| compound | space group | system | theory | ΔH_f of the defect at E_F = E_VBM + E_g/2 in its most favorable growth limit [eV] |
|---|---|---|---|---|
| ordered Mg0.2Hg0.8Se | I-4m2 | H_i | the study of a defect (r2SCAN+rVV10, against HSE06's band edges) | 0.77 |